DFT results

| compound | space group | system | functional | result |
|---|---|---|---|---|
| Ta₅NbN₆ | Pm, #6 | - | r²SCAN+rVV10 | electronic density of states near the Fermi level (within about 0.4 eV) 0.100 states/eV per atom |
| Li3In | Fm-3m | Mn substituting for Li (next to 8 Li), 1 in 24 | PBEsol | electronic density of states near the Fermi level (within about 0.4 eV) 0.398 states/eV per atom; spin polarization near E_F -5.48 %; net spin magnetisation per cell 3.331 Bohr magnetons; highest spin moment of any atom 3.652 Bohr magnetons |